First-principles data

- Ga5N2Sb3 [C2]: MS2 (remark: doubtful: it includes the strain energy of another functional's geometry) ΔHf 0.0 eV atom⁻¹
- OsPt4 [R-3m], neutral Pt vacancy (next to 12 Pt), 35-atom host supercell, Pt-rich regime: r2SCAN+SOC (remark: doubtful: it includes the strain energy of another functional's geometry) formation energy E_f 0.9 eV